DFT results

* MgCd2Mn3Te6 in P4/mmm, at 1 GPa: DFT (PBEsol) volume 24 Å³/atom
* Sr in C2/m: PET-OMAD-S (machine-learned potential) Debye temperature from elastic wave velocities 132.4 K; vs lab value: Sr (Fm-3m): Debye temperature 147 K (low temperature)
* Ti₃ZrSi₄ in Pm, #6, at 2 GPa: DFT (LDA) volume 15 Å³/atom
* NiTi₃Si₈ in Pm3̄m, #221: DFT (LDA) lowest optical phonon frequency at Γ (imaginary shown as negative) -71.78 cm⁻¹